Simulation summary

formula; system; functional; remark; result
pristine Ru(0001); "reaction MoO2Cl2 → MoO2Cl* + Cl* at a full inhibitor layer of aniline (bound by aniline → C6H6N* + ½ H2; 1.9 per nm²), cell footprint 1.57 nm²"; r²SCAN+rVV10; not checked against measurements; reaction energy (from the separated reactants to the adsorbed products) -4.10 eV
the reaction CH2NH2* → CHNH2* + H* on Mo(111); -; rev-vdW-DF2; not checked against measurements; reaction energy (each species adsorbed separately) 0.00 eV